Simulation summary

LiGdS2 (lithium gadolinium sulfide) (space group I41/amd, tetragonal)
functional: r2SCAN meta-GGA
magnetic moment: 0.0 μB/atom

KLaCo2O5 (potassium lanthanum cobalt oxide) (space group P4/mmm, tetragonal)
functional: r²SCAN+U
magnetic moment: 0.0 μB/atom

LiOsWO6 (lithium osmium tungsten oxide) (space group P-421m, tetragonal)
functional: r2SCAN meta-GGA
largest atomic moment: 0.97 μB
magnetisation: 0.00 T
lead of parallel spins over the best other order: -144 meV per magnetic atom

CrF8Sb (space group C2/c, monoclinic)
functional: r²SCAN+U
remark: the magnetic order is undecided
largest atomic moment: 2.42 μB
magnetisation: 0.20 T
lead of parallel spins over the best other order: 0.0 meV per magnetic atom